We ran r²SCAN with half a core hole on an O atom (neighbours Ga at 1.88 Å (which has 4 O), Zn at 1.97 Å (4 O), Ga at 2.00 Å (6 O)) in amorphous gallium zinc oxide with an atomic Ga:Zn ratio of 1:1 (pristine structure from quench run 7, 1 eV line broadening, absolute energy scale set by the measured peak of ZnO) (remark: such values missed their lab check; a learned potential made the glass) and found that its oxygen K-edge photoabsorption onset (defined by σ reaching 0.25 Mb) is 532.20 eV, its E$_{centroid}$ (O K-edge XAS, 528–548 eV) is 538.81 eV, its photon energy of the 1st of 2 absorption maxima at the oxygen K edge is 535.2 eV and its O K-edge photoabsorption peak location (no. 2 of 2) is 538.5 eV.
We ran r²SCAN+rVV10 on the reaction N2H4 → NH2* + NH2* (dissociative adsorption) on clean (111) surface of Pt (periodic surface cell, 1.07 nm²) (remark: not checked against measurements; its electronic state is in doubt) and found that its adsorption energy before reaction (negative if bound) is -1.71 eV and its reaction energy relative to the separated reactants, product at the best site found is -2.19 eV.
We ran LDA on r²SCAN+rVV10 geometries on an orthorhombic (Pca2_1) Hf$_{0.5}$Zr$_{0.5}$O$_{2}$(001) ferroelectric capacitor with W(111) electrodes at zero bias (single-domain cation-ordered film of 8 cation layers, sharp interfaces, bcc W electrodes strained to the film lattice, P relative to cubic fluorite) (remark: the same calculation in HSE06 missed its lab check; the electrode is strained by up to 6.7%) and found that its electron Schottky barrier height with polarization pointing toward the interface is 2.03 eV and its φ$_{Bp}$ at the interface where P points from the film into the electrode is 1.98 eV.
When interstitial Mo in 4H-silicon carbide in No. 186 (4H polytype, charge +3, spin 3/2, about C3v symmetry, nucleus: Mo with 6 C at 2.11 to 2.32 Å and 6 Si at 2.27 to 2.56 Å, part of the defect and with the most spin) is calculated with PBEsol on HSE06 geometries (remark: the ground state is unsure), the local spin population from Voronoi analysis is 1.275 electrons.
When the recoil ejection of In from the surface of bare InAs(110) (kick along the outward normal to the In atom, which has 3 In-As bonds to the surface and lies 0.72 Å below the highest atom, 1.57 nm² cell at 0 K) is calculated with PBEsol on r²SCAN geometries (remark: not checked against measurements), the single-point removal energy of neutral In with no geometry optimization is 5.81 eV.
When WBr5* dissociation into WBr4* and Br* on the Si-terminated (112) surface of tetragonal WSi2 with 7.2 preadsorbed H atoms per nm² (periodic surface cell of 1.24 square nanometres) is calculated with r²SCAN+rVV10//rev-vdW-DF2 (remark: the same calculation in rev-vdW-DF2 missed its lab check on clean surfaces' barriers; the layer rearranges into a higher form than its reference, and a lower one may exist; any barrier to entering the layer is left out; the top lies below the separated reactants or products), the transition-state energy referenced to the vapor-phase reactant is -2.17 eV.
We ran DD-r²SCAN on a Zn antisite on the Ga site neighboring a Sn-for-In substitution in IGZO (InGaZnO$_{4}$) in No. 10 (cation-ordered structure, In site coordinated by 6 O, average distance 2.19 Å, total magnetic moment 1 μB for q = +1 and 0 μB for q = 0) (remark: the carrier changes its orbital on the way; from an extrapolated curve; such barriers missed their lab check, and real ones can be far lower) and found that its classical hole-capture energy barrier from the crossing of the configuration-coordinate curves, initial charge 0 is 0.00 eV.
When a-La$_{2}$O$_{3}$/a-HfO$_{2}$ interface with a nearby oxygen vacancy (interface 1, depth 1.3 Å into a-HfO$_{2}$, CN(Hf) = 3, CN(La) = 1) is calculated with TASK (remark: one site in one model; not converged with the cell's size; the same calculation in HSE06 missed its lab check), the E$_{t}$ − E$_{v}$ (0/-2), a-La$_{2}$O$_{3}$ is 3.73 eV.
We ran optB88-vdW//rev-vdW-DF2 on SiH$_{4}$ on Si-terminated NiSi$_{2}$(111) with 7.8 preadsorbed CO per nm² (cell cross-section 1.15 nm^2) (remark: the same calculation in rev-vdW-DF2 missed its lab check on clean surfaces; the surface itself rearranges; the layer rearranges into a lower form than its reference; an adsorbed state may be short-lived; the layer has a lower arrangement that the search missed; the layer is metastable) and found that its adsorption energy (negative values indicate binding) is -0.42 eV and its shift in adsorption energy vs. the clean surface (positive if weaker) is -0.16 eV.
We ran ωB97M-V//ωB97X-D3(BJ) on the gas-phase dissociative electron attachment e⁻ + ScH(OiPr)2 → Sc(OiPr)2 + H⁻ (remark: not checked against measurements) and found that its 0 K thermochemical limit for the reaction is 2.36 eV.
When a C atom (bonded to O, and to Ge of the surface) of intact adsorbed CO on bare Ge(100) slab with p(2×2) dimer buckling (surface coverage 0.78 nm⁻²) is calculated with r²SCAN ΔSCF on r²SCAN+rVV10 geometries (remark: less sure, as electrons probably drifted into a level that the hole pulls down), the C 1s core ionization energy (relative to the vacuum level of the surface with no adsorbate, calibrated using one experimental peak) is 291.51 eV.
When the reaction Si2H6* → SiH3SiH2* + H* on Si-terminated IrSi(011) (axes b < a < c) precovered with 4.4 PF3 per nm² (cell cross-section 1.57 nm^2) is calculated with harmonic transition-state theory on optB88-vdW//rev-vdW-DF2 (remark: the same calculation in rev-vdW-DF2 missed its lab check on clean surfaces' barriers; the saddle has no imaginary mode on a rigid slab; any barrier to entering the layer is left out), the log₁₀ of the reaction probability per gas-surface collision at 300 °C, without blocking by the layer is -2.9.
When cadmium telluride (CdTe) in No. 216 (under uniaxial compression along [111], all other stress components relaxed) is calculated with r2SCAN (remark: past the first instability in r2SCAN), the compressive true stress σ$_{true}$ at 26% compressive strain is 9.73 GPa, the compressive true stress σ$_{true}$ at 28% compressive strain is 10.1 GPa and the compressive true stress σ$_{true}$ at 30% compressive strain is 10.1 GPa.
We ran harmonic transition-state theory on RPBE//rev-vdW-DF2 on the reaction Ni(dmap)* → Ni* + dmap* on Al/Ni-terminated NiAl(110) precovered with 5.3 Al(CH3) per nm² (0.94 nm² cell, dmap: 1-dimethylamino-2-propoxide) (remark: the saddle has no imaginary mode on a rigid slab; a lower path may have been missed; DFT didn't follow the whole path) and found that its log10 of the forward rate coefficient in s⁻¹ at 200 °C is 9.8, its log10 of the forward rate coefficient in s⁻¹ at 300 °C is 10.4 and its log10 of the forward rate coefficient in s⁻¹ at 400 °C is 10.8.
When an adsorbed hydrogen atom on a rhodium (211) surface already bearing 2.2 acetylacetonate groups per square nanometer (1.78 nm² cell, acac: acetylacetonate) is calculated with rev-vdW-DF2, the total net Bader charge summed over the adsorbate atoms is -0.14 e, the adsorbate-induced work function change is 0.00 eV and the highest unscaled harmonic adsorbate frequency ω$_{max}$ is 1154 cm⁻¹.
We ran r²SCAN+rVV10//rev-vdW-DF2 on the reaction Al(Me-amd)I* → AlI* + Me-amd* on Al/Cu-terminated θ-CuAl2(101) (Me-amd: N,N'-dimethylacetamidinate) (remark: this method puts whole depositions too far uphill) and found that its energy change of the surface reaction, each species adsorbed on its own is 0.42 eV.
When diffusion of the pair of substitutional Mn and a vacancy on Al sites along the Σ5 (310)[001] symmetric tilt grain boundary in L12 Al3Sc is calculated with r2SCAN (remark: not checked against measurements), the barrier height for diffusive migration along [001] is 1.83 eV, the barrier height for diffusive migration along [1$\bar{3}$0] is 3.47 eV, the lowest-direction migration energy relative to bulk is 0.65 eV and the migration barrier in the easiest direction minus the bulk's, plus the segregation energy is -1.56 eV.
We ran rev-vdW-DF2 on subsurface interstitial S under the Si/Ti-terminated C54-TiSi2(131) surface (axes a < b < c, 1.4 S atoms/nm², most stable site 2.15 to 4.3 Å deep) (remark: a host atom moved far off its site; metastable, as a structure with a displaced host atom lies over 1 eV lower) and found that its max. host atom displacement is 1.31 angstrom and its host deformation energy is 3.52 eV.
When Be-Sn codoped zincblende GaN with 25% and 25% of the cations replaced, respectively (fully relaxed Ga$_{24}$Be$_{12}$Sn$_{12}$N$_{48}$ supercell, one special quasi-random structure) is calculated with r²SCAN+rVV10 (remark: not checked against measurements), the energy referenced to the wurtzite polymorph is 14.6 meV per formula unit.
We ran r²SCAN-D4//ωB97X-D3(BJ) on gaseous Cr(CO)4(N2) (name: tetracarbonyl(dinitrogen)chromium) (remark: not checked against measurements) and found that its vertical electron affinity is 1.93 eV, its adiabatic electron affinity E$_{ea}$ is 2.28 eV and its vertical detachment energy (VDE) of the anion is 2.39 eV.
We ran r²SCAN+rVV10 on the reaction Si-C + CH3OH → Si-OCH3 + H-C of one molecule with one Si-C bond in Si$_{40}$O$_{40}$N$_{18}$C$_{10}$H$_{14}$ model of amorphous SiOCN with 11 at.% hydrogen (at one 1.88 Å bond picked as typical, with the attacked Si bonded to 2 O, 1 N and 1 C, and the leaving C to 2 H and 2 Si at angles of 106°, 106° and 129° to the bond, at the transition state) (remark: the glass is a bond-switching model) and found that its attacked-Si Bader charge is 3.14 e, its AIM charge on the departing carbon atom is -1.35 e, its AIM charge on the oxygen atom from the reactant molecule is -1.30 e and its net Bader charge on the transferring H is 0.53 e.
When SiH$_{2}$CH$_{3}$ on the Si-precovered (16.9 atoms nm⁻²), Si-terminated tetragonal MoSi$_{2}$(112) surface (cell cross-section 1.24 nm^2) is calculated with rev-vdW-DF2 (remark: the surface itself rearranges; the layer rearranges into a lower form than its reference), the shortest silicon-silicon bond from adsorbate to surface is 2.36 angstrom, the d(C–H) in the adsorbate is 1.10 angstrom, the d(C–Si) in the adsorbate is 1.88 angstrom and the d(Si–H) in the adsorbate is 1.50 angstrom.
We ran r²SCAN+rVV10 on a bilayer of MoSiGeN4 (N-Si-N-Mo-N-Ge-N from the bottom) on WSi2N4 with its upper layer shifted 5/6 of the cell's long diagonal from AbBcBbA AcCbCcA stacking (sites lettered from the bottom, anions in capitals, strained to a common lattice, AbBcBbA BaAcAaB is at 1/3) (remark: not checked against measurements) and found that its energy of this stacking minus that of AbBcBbA BaAcAaB stacking is 65.23 meV per unit cell, its vertical distance between the nearest atomic planes of adjacent layers is 3.294 angstrom and its electrostatic potential offset between vacuum plateaus (top minus bottom) is -578.4 mV.
We ran ωB97X-D3(BJ) on the gas-phase proton-transfer reaction SiHClF$_{2}$ + HF → SiHF$_{3}$ + HCl and found that its reaction entropy ΔS$_{r}$ (298 K, 1 bar) is -8.0 J/(mol K) and its zero-point energy correction to the reaction enthalpy is -3.3 kJ/mol.
We ran rev-vdW-DF2 on IrF$_{6}$* → IrF$_{5}$* + F* on Ir(111) precovered with 5.8 CO/nm² (cell cross-section 1.03 nm^2) (remark: this method missed its lab check on clean surfaces' barriers) and found that its E$_{TS}$ − E$_{IS}$, with the adsorbed reactant as initial state is 0.11 eV and its transition-state energy referenced to the vapor-phase reactant is -2.17 eV.
We ran PBEsol on r²SCAN geometries on dissolved Li in Ni2Si in Pnma (rich limits set by the pure elements or spontaneous vacancies, ignoring other compounds) (remark: the same calculation in r2SCAN missed its lab check) and found that its activation energy for Ni-vacancy-mediated diffusion at equilibrium under Ni-rich conditions, referenced to the most stable site is 3.74 eV and its equilibrium activation energy Q for diffusion via Ni vacancies in the Si-rich limit, measured from its lowest-energy site is 1.64 eV.
When an O atom (bonded to 3 In and 1 Ga at 1.87 to 2.41 Å) in amorphous InGaZnO_x (In/Ga/Zn molar ratio 2/3/1) (defect-free quenched configuration #5) is calculated with r2SCAN (remark: such values missed their lab check; a learned potential made the glass), the ¹⁷O quadrupole coupling constant (C_Q) is 3.91 MHz and the EFG asymmetry parameter η is 0.14.
We ran r2SCAN on a Ti-for-Ga substitution in luzonite Ga$_{3}$AlAs$_{4}$ in No. 215 (atomically ordered alloy) and found that its nearest-neighbor Ti-As distance (charge state +1) is 2.48 angstrom, its magnitude of the Ti displacement from its lattice site for defect charge +1 is 0.01 angstrom, its nearest-neighbor Ti-As distance (charge state 0) is 2.52 angstrom, its magnitude of the Ti displacement from its lattice site for defect charge 0 is 0.01 angstrom, its nearest-neighbor Ti-As distance (charge state -1) is 2.54 angstrom and its magnitude of the Ti displacement from its lattice site for defect charge -1 is 0.00 angstrom.
When the cleavage by aqueous H$_{3}$PO$_{4}$ of the P–O bond in the PSG cluster model PO(OH)$_{2}$-OPO(OH)$_{2}$ (3 further explicit waters, etchant at 1 mol/L, a second alternative to the lowest path found, dissociative path) is calculated with LC-ωPBE-D3(BJ)/SMD//B3LYP-D4 (remark: this method missed its lab check; rough, as a constrained structure stands in for a saddle), the maximum Gibbs energy rise from the reactants or any minimum to a later transition state at 25 °C is 137.9 kJ/mol.
When a Si-for-B substitution neighboring a C-for-B substitution in cubic boron nitride (charge +1, spin 1/2, about Cs symmetry, nucleus: Si with 4 N at 1.63 to 1.69 Å, part of the defect, 2.84 Å from the atom with the most spin) is calculated with HSE06 (remark: this charge is never the stable one; the isotropic part lacks core polarization), the smallest-magnitude principal value of the ²⁹Si hyperfine tensor is 5.96 MHz, the median-magnitude eigenvalue of A(²⁹Si) is 6.28 MHz and the largest-magnitude principal value of the ²⁹Si hyperfine tensor is 7.81 MHz.
We ran rev-vdW-DF2//r²SCAN+rVV10 on the reaction HfH3* + F* + SiH4(g) → HfH4* + SiH3F(g) at a top Hf atom (originally bonded to 6 F; already out on the surface, 6.3 Å from its lattice site) on surface-fluorinated monoclinic HfO$_{2}$($\bar{1}$11) (F coverage: 18.3 atoms/nm²) (restructured surface, 1.31 nm² supercell) (remark: not checked against measurements; includes a rearrangement of the surface; the last uptake includes an O atom's return to its site; the surface has many rebuilt forms, and lower ones may exist; the surface is metastable, as it has a lower form) and found that its ligand uptake energy (negative = exothermic) is 0.80 eV.
We ran r2SCAN on Pt_W substitutional defect in amorphous W$_{39}$Si$_{23}$N$_{38}$ (mean across local environments, one per site) (remark: not checked against measurements; a learned potential made the glass) and found that its substitutional energy with respect to bulk platinum and bulk tungsten is -0.23 eV.